h-BN, complex of a Mg dopant on a B site and H at an interstitial site (Mg_B–H_i), at the measured lattice, charge -1, spin 1/2, about Cs symmetry, nucleus: H with 1 N at 1.02 Å and 1 Mg at 2.07 Å, part of the defect, 4.12 Å from the atom with the most spin / r2SCAN on HSE06 geometries (remark: this charge is never the stable one) / A_iso(¹H): -2.36 MHz / T(¹H) (A∥ = A_iso + 2T): 2.25 MHz / spin density integrated over the atom's Voronoi cell: 0.004 electrons
zircon-type HfSiO4, complex of a F dopant on an O site and H at an interstitial site (F_O–H_i), charge -1, spin 1/2, about C1 symmetry, nucleus: H with 1 Si at 1.47 Å, part of the defect, 2.63 Å from the atom with the most spin / PBEsol on HSE06 geometries (remark: this charge is never the stable one) / A_iso(¹H): -10.5 MHz / T(¹H) (A∥ = A_iso + 2T): 5.80 MHz / spin density integrated over the atom's Voronoi cell: 0.068 electrons
4H-SiC [P63mc, No. 186], complex of a vanadium dopant on a Si site and H at an interstitial site, 4H polytype, charge +1, spin 1/2, on the quasi-cubic site of Si, about C1 symmetry, nucleus: H with 1 C at 1.09 Å and 1 V at 1.85 Å, part of the defect, 1.85 Å from the atom with the most spin / DD-PBE0 on HSE06 geometries / A_iso(¹H): -5.58 MHz / T(¹H) (A∥ = A_iso + 2T): 12.5 MHz / spin density integrated over the atom's Voronoi cell: 0.025 electrons
θ-Al2O3 [C2/m, No. 12], complex of H at an interstitial site and H at an interstitial site (H_i–H_i), charge +1, spin 1/2, about C1 symmetry, nucleus: H with 1 O at 1.55 Å, part of the defect and with the most spin / HSE06 (remark: this charge is never the stable one) / A_iso(¹H): 987 MHz / T(¹H) (A∥ = A_iso + 2T): 7.59 MHz / spin density integrated over the atom's Voronoi cell: 0.551 electrons / Ns↑ − Ns↓ in the atom's PAW sphere: 0.258 electrons / p-projected spin magnetization within the atom's PAW sphere: 0.007 electrons